DFT results

Within r2SCAN+rVV10, MoO2Br2 adsorbed on bare TiN(100) (1.16 nm² cell) is found to have a shortest oxygen–titanium distance, from the molecule to the surface of 1.90 Å, a shortest molybdenum–nitrogen distance, from the molecule to the surface of 2.03 Å, a shortest bromine–titanium distance, from the molecule to the surface of 2.62 Å, a Δd_max(Mo–Br)/d0 upon adsorption of 12 % and an adsorbate net charge from Bader analysis of -1.55 e.